Simulation summary

Task: estimate the LDA on r2SCAN+rVV10 geometries result for a T-phase (P42/nmc) HfO₂ (112) film with 8 layers of metal ions and vacuum on both sides (indexed to lattice parameters 3.6, 3.6 and 5.2 Å, both faces N-substituted, each with 1 × (2 N for 3 O) per 36 Å² cell) (remark: not checked against measurements; the film left that phase as it relaxed, and what it became depends on the search).
Answer: excess energy per surface area (mean of both faces, relative to the crystal and free NH3 and H2O at 0 K) 3.691 J/m², energy relative to the bulk monoclinic (P21/c) phase and free NH3 and H2O at 0 K 1161.9 meV per cation, energy change from the bare film (per 3 O replaced by 2 N, taking up NH3 and giving off H2O, negative if favorable) 4.038 eV and magnitude of the difference between its faces' vacuum levels 0.02 eV

Task: estimate the RPBE-D3//r2SCAN+rVV10 result for GaEt3 adsorbed on hydroxylated wurtzite ZnO(0001), with 5.6 bridging OH per nm² (0.92 intact molecules per nm²) (remark: not checked against measurements; the slab has an unscreened polarization field; at best metastable, as a reacted form is lower in r2SCAN+rVV10; a bond of the surface opens).
Answer: adsorption energy (negative if bound) -1.80 eV

Q: What does r2SCAN+rVV10 give for the reaction SiMe3(NMe2) → SiMe3* + NMe2* (SiMe3(NMe2) = (dimethylamino)trimethylsilane) on clean (111) surface of copper (supercell area of 0.88 nm²) (remark: not checked against measurements)?
A: The reaction energy (from the separated reactants to the adsorbed products) is -0.45 eV.

Task: estimate the transition-state theory on HSE06-D3(BJ)//r2SCAN+rVV10 result for bis(cyclopentadienyl)dimethylhafnium adsorbed on a full inhibitor layer of bis(dimethylamino)dimethylsilane (bound by SiMe2(NMe2)2 + H* → SiC4H12N* + C2H7N; 2.1 per nm²), less one molecule per cell, on amorphous SiO2 with 4.1 OH per nm² (1.45 nm² cell) (remark: not checked against measurements; one patch of a glass that a learned potential made; the reference layer relaxed to a lower form; the slab has a lower form; with estimated vibrations).
Answer: Arrhenius activation energy of molecular desorption (250 °C) 0.82 eV, log10 of the rate constant of molecular desorption in s⁻¹ (150 °C) 8.0, log10 of the rate constant of molecular desorption in s⁻¹ (250 °C) 9.9 and log10 of the rate constant of molecular desorption in s⁻¹ (350 °C) 11.1

Q: What does a collision-limit estimate on PBE0-D3(BJ) give for the gas-phase reaction GeCl3(hmds) → GeCl3 + hmds (hmds: bis(trimethylsilyl)amido) (remark: not checked against measurements)?
A: The log10 of an upper bound on the high-pressure rate constant in s⁻¹ (200 °C) is -17.7, the log10 of an upper bound on the high-pressure rate constant in s⁻¹ (300 °C) is -10.9 and the log10 of an upper bound on the high-pressure rate constant in s⁻¹ (400 °C) is -6.1.

Task: estimate the DFT (r2SCAN) result for an In atom (bonded to 5 O; 3.07 Å from the defect) at interstitial H (charge -1; as a hydroxyl; nearest metals Zn at 2.4 Å, In at 2.4 Å, In at 2.8 Å, Zn at 3.0 Å and In at 3.0 Å) in a-InZnO (In:Zn = 1:2) (remark: such values missed their lab check, which had only other elements; a learned potential made the glass; it may ionize in a larger cell; metals trap two of the electrons, and in HSE06 such forms are almost never as stable as charge +1).
Answer: quadrupole coupling C_Q of ¹¹⁵In -79 MHz and field-gradient asymmetry η 0.79

Task: estimate the hybrid DFT (HSE06) result for SrAg5 [P6/mmm] (remark: not checked against measurements).
Answer: ballistic conductance per area (across the (0001) plane) 0.760 ×10¹⁵ S/m², ballistic conductance per area (across the (10-10) plane) 0.534 ×10¹⁵ S/m², ballistic conductance per area (across the (11-20) plane) 0.546 ×10¹⁵ S/m², ballistic conductance per area (across the (10-11) plane) 0.702 ×10¹⁵ S/m² and ballistic conductance per area (mean over all planes) 0.635 ×10¹⁵ S/m²

Task: estimate the B3LYP-D4/C-PCM result for the second intermediate in the aqueous oxidation of the Ge-Si bond of Ge(SiH3)(OH)2-SiH3 (a cluster model of SiGe) by H2O2 (6 further explicit waters, etchant at 1 mol/L, multistep oxidation; at this point: with the bond broken and nothing in its place).
Answer: Ge-Si distance (bond to the leaving group) 4.095 Å

Q: What does optB88-vdW//rev-vdW-DF2 give for the reaction Rh(C2H4)2(acac)* + H* → Rh(C2H4)2* + Hacac* on Rh(211) (Hacac: acetylacetone (enol), acac: acetylacetonate) (remark: the same calculation in rev-vdW-DF2 missed its lab check; only an estimate, as no saddle converged)?
A: The activation barrier from the separately adsorbed reactants is 1.38 eV.

Q: What does transition-state theory on ωB97M-V//PBE0-D3(BJ) give for the gas-phase reaction Sn(iPr)(NMe2)3 + NH3 → Sn(iPr)(NH2)(NMe2)2 + HNMe2 (remark: not checked against measurements; the barrier from the reactants' complex may be much higher)?
A: The log10 of the rate per molecule in s⁻¹ under 100 Pa of the co-reactant (200 °C) is -3.7, the log10 of the rate per molecule in s⁻¹ under 100 Pa of the co-reactant (300 °C) is -2.6 and the log10 of the rate per molecule in s⁻¹ under 100 Pa of the co-reactant (400 °C) is -1.8.

Q: What does r2SCAN with HSE06 band edges give for Ti on Si's site in alpha-Si3N4 [P31c] (on the 6c site with 4 N neighbours at a mean 1.74 Å) (remark: less sure for a partly filled d or f shell; may be too deep; the carriers may be the host's own; a charge may not be stable; the host's gap may be too narrow; this method missed its lab check)?
A: The transition level above valence band (-1/-2) is 5.63 eV and the transition level below conduction band (-1/-2) is 0.50 eV.

Q: What does DFT (r2SCAN) give for interstitial B at the Σ7 (321)[-111] symmetric tilt grain boundary in CsCl-type RuAl (lowest-energy site, one solute atom per 1.00 nm²)?
A: The shortest B-Ru distance from the solute is 2.11 Å, the shortest B-Al distance from the solute is 2.12 Å, the Bader charge of the B solute is -0.88 e and the Voronoi volume of the B solute is 10.0 Å³.